m-hafnia, N_{i}, charge +1 / r2SCAN / O Bader charge (one atom, 2.8 Å from the defect center) -1.34 e / O Bader charge (one atom, 2.9 Å from the defect center) -1.35 e / average partial charge from Bader analysis of 2 hafnium atoms 3.0 Å away from the defect center 2.65 e / O Bader charge (one atom, 3.1 Å from the defect center) -1.35 e / Hf Bader charge (one atom, 3.1 Å from the defect center) 2.63 e / average partial charge from Bader analysis of 2 oxygen atoms 3.2 Å away from the defect center -1.33 e
amorphous SiO2 with 2.1 OSiMe3 and 2.1 OH per nm², O atom (in C2H4O2; bonded to H and C; donating an H bond to O) of reacted acetic acid (turned into C3H7O2 (with CH3 from the slab, on Si)), coverage 0.69 per nm² / r2SCAN on r2SCAN+rVV10 geometries (remark: one small patch, and a learned potential made the glass; the surface is metastable, as it has a lower form; other products may be lower) / ground-state q_Bader(O) -1.22 e / Q_Bader of O (final state, incl. core-hole charge) -0.75 e / adsorbate's uptake of Bader electrons in response to core ionisation (overstates the charge transfer) 0.27